Calculated properties

Compound	Space group	Case	Theory	Remark	Result
BiSbTe3	R3m, rhombohedral	two-dimensional structure, 1 layer	r²SCAN+D4	-	reciprocal of the direction-averaged inverse hole effective mass 0.389 m₀
SnTiCa2O6	P4/mmm, tetragonal	-	BLYP	-	reciprocal of the direction-averaged inverse hole effective mass 1.221 m₀
Sn2S3Se	Cm, monoclinic	-	r²SCAN+D3(BJ)	doubtful	reciprocal of the direction-averaged inverse hole effective mass 0.549 m₀
Pb5S2Se3	C2/m, monoclinic	-	DFT-PBE	doubtful	reciprocal of the direction-averaged inverse hole effective mass 0.139 m₀
BN	P-6m2	sheet, 2 layers	PW91	-	reciprocal of the direction-averaged inverse hole effective mass 1.259 m₀
NbTaLi2O6	Amm2, orthorhombic	-	DFT-PBEsol	-	reciprocal of the direction-averaged inverse hole effective mass 3.184 m₀; Voigt–Reuss–Hill shear modulus 15.35 GPa; Young's modulus (Voigt–Reuss–Hill average) 43.07 GPa; Poisson's ratio ν_H in the Hill approximation 0.403; longitudinal sound velocity v_l (polycrystalline) 4.532 km/s
Al6GaInB4As12	P1, triclinic	-	DFT-PBE	-	reciprocal of the direction-averaged inverse hole effective mass 0.167 m₀; ΔE_mix vs. Cm GaAl3B2As6 and Cm InAl3B2As6 1.126 meV per atom
ZnCdMgO3	Cm, monoclinic	-	DFT-PBEsol	-	reciprocal of the direction-averaged inverse hole effective mass 0.577 m₀